{"formula": "Fe4Pd4Ni5", "case": "(100)-oriented film, thickness: approx. 9 Å, indexing: ordered cell, substitution: Mn for outermost Fe", "xc": "r2SCAN", "work function Φ [eV]": 4.36}
{"formula": "Sc3RhAl3Si2", "sg": "P-62m", "case": "(10-10) slab, d_slab = 5.7 Å", "xc": "r2SCAN+rVV10", "work function Φ [eV]": 3.64}